First-principles data

When the (102) surface of chalcopyrite MgSiP$_{2}$ is calculated with r²SCAN (remark: on (102), next to P and Si), the r²SCAN co-adsorption energy of adjacent H$_{2}$ fragments is -1.38 eV.
We ran r²SCAN on the (001) surface of Ti4N [C2/m] (remark: on (001), next to Ti) and found that its r²SCAN co-adsorption energy of adjacent H$_{2}$ fragments is -2.34 eV.
When the (100) surface of Sc$_{2}$ZrO [#65] is calculated with r²SCAN (remark: on (100), next to Sc and Zr), the r²SCAN co-adsorption energy of adjacent H$_{2}$ fragments is -2.33 eV.
When the (001) surface of Hf$_{3}$ZrN [#8] is calculated with r²SCAN (remark: on the first side of (001), next to Hf and Zr), the r²SCAN co-adsorption energy of adjacent H$_{2}$ fragments is -2.25 eV.
When the (11$\bar{2}$1) surface of Zr$_{3}$Cu$_{4}$Si$_{2}$ [#189] is calculated with r²SCAN (remark: on the Cu side of (11−21), next to Cu and Zr), the r²SCAN co-adsorption energy of adjacent H$_{2}$ fragments is -1.58 eV.
We ran r²SCAN on the (10-113) surface of Li7Mg6 [R-3m] (remark: on (1 0 −1 13), next to Li and Mg) and found that its r²SCAN co-adsorption energy of adjacent H$_{2}$ fragments is -0.76 eV.
When the (110) surface of zincblende AlP [#216] is calculated with r²SCAN (remark: on (110), next to Al and P), the r²SCAN co-adsorption energy of adjacent H$_{2}$ fragments is -0.45 eV.
We ran r²SCAN on the (001) surface of Ti$_{4}$NbN$_{4}$ [#87] (remark: on (001), next to Nb and Ti) and found that its r²SCAN co-adsorption energy of adjacent H$_{2}$ fragments is -0.47 eV.
We ran r²SCAN on the (121) surface of YCrO$_{3}$ [#62] (remark: on (121), next to Cr, O and Y) and found that its r²SCAN co-adsorption energy of adjacent H$_{2}$ fragments is -1.18 eV.
We ran r²SCAN on the (100) surface of Ca$_{6}$BiO$_{8}$ [#225] (remark: on the Ca4O3 side of (100), nearest to O) and found that its r²SCAN co-adsorption energy of adjacent H$_{2}$ fragments is 0.27 eV.
We ran r²SCAN on the (111) surface of YNiB$_{4}$ [#139] (remark: on (111), next to B, Ni and Y) and found that its r²SCAN co-adsorption energy of adjacent H$_{2}$ fragments is -1.30 eV.
When the (10$\bar{1}$) surface of Zr$_{4}$Cu$_{2}$In$_{5}$ [#10] is calculated with r²SCAN (remark: on (10−1), next to In and Zr), the r²SCAN co-adsorption energy of adjacent H$_{2}$ fragments is -0.78 eV.
We ran r²SCAN on the (110) surface of AgMg$_{2}$GaS$_{4}$ [#31] (remark: on (110), next to Mg and S) and found that its r²SCAN co-adsorption energy of adjacent H$_{2}$ fragments is 1.30 eV.
When the (001) surface of ScNbGe [#139] is calculated with r²SCAN (remark: on (001), next to Sc), the r²SCAN co-adsorption energy of adjacent H$_{2}$ fragments is -0.04 eV.
We ran r²SCAN on the (110) surface of LiMg2Ga [Fm-3m] (remark: on (110), nearest to Ga and Mg) and found that its r²SCAN co-adsorption energy of adjacent H$_{2}$ fragments is -0.32 eV.
We ran r²SCAN on the (130) surface of Zr$_{3}$AlN [#63] (remark: on (130), next to Al and Zr) and found that its r²SCAN co-adsorption energy of adjacent H$_{2}$ fragments is -1.80 eV.
When the (001) surface of BaCu$_{9}$Si$_{4}$ [#140] is calculated with r²SCAN (remark: on (001), next to Ba and Cu), the r²SCAN co-adsorption energy of adjacent H$_{2}$ fragments is 0.09 eV.
We ran r²SCAN on the (10$\bar{1}$) surface of Cu$_{2}$CoO$_{5}$ [#15] (remark: on (10−1), next to O) and found that its r²SCAN co-adsorption energy of adjacent H$_{2}$ fragments is -3.59 eV.
When the (11-20) surface of HoSbTe3 [R3m] is calculated with r²SCAN (remark: on (11−20), nearest to Sb and Te), the r²SCAN co-adsorption energy of adjacent H$_{2}$ fragments is 0.13 eV.
When the (0001) surface of Y3N2 [R-3m] is calculated with r²SCAN (remark: on (0001), next to Y), the r²SCAN co-adsorption energy of adjacent H$_{2}$ fragments is -2.30 eV.
When the (010) surface of hexaiodobenzene (C$_{6}$I$_{6}$) is calculated with r²SCAN (remark: on (010), next to C and I), the r²SCAN co-adsorption energy of adjacent H$_{2}$ fragments is -1.27 eV.
When the (100) surface of wurtzite-derived ZnSiN$_{2}$ is calculated with r²SCAN (remark: on (100), next to N and Zn), the r²SCAN co-adsorption energy of adjacent H$_{2}$ fragments is -1.41 eV.
When the (31$\bar{1}$) surface of Ni$_{3}$Cu$_{4}$Zn [#12] is calculated with r²SCAN (remark: on (31−1), next to Cu and Ni), the r²SCAN co-adsorption energy of adjacent H$_{2}$ fragments is -1.24 eV.
We ran r²SCAN on the (130) surface of Ta3AlC [Cmcm] (remark: on (130), next to Al and Ta) and found that its r²SCAN co-adsorption energy of adjacent H$_{2}$ fragments is -1.90 eV.